Simulation summary

At the r2SCAN+rVV10 level, UHSBr [R3m] shows a magnetization of 0.28 T.
At the DFT-r2SCAN level, Ti2CuGa [#123] shows a magnetization of 0.35 T and a spin polarisation at the Fermi level of 13 %.
At the DFT-r2SCAN level, Sc7Pd2Te2 [Imm2] shows a magnetization of 0.032 T and a spin polarisation at the Fermi level of 3 %.
At the DFT-r2SCAN level, Y2Ni4RuGe3 [#115] shows a magnetization of 0.13 T and a spin polarisation at the Fermi level of 15 %.